When an O vacancy near the interface of SiO2 on 4H-SiC(1-100) (2.0 Å into the amorphous SiO2 from interface 1, at a site bonded to 2 Si) is calculated with DFT-HSE06 (remark: one site in one model; one charge is only metastable; a nearby site is lower; a lower state of another sort isn't counted; the carrier is trapped on other atoms nearby; this method missed its lab check), the transition level above valence band of amorphous SiO2 (-1/-2) is 6.50 eV and the transition level below conduction band of amorphous SiO2 (-1/-2) is 0.97 eV.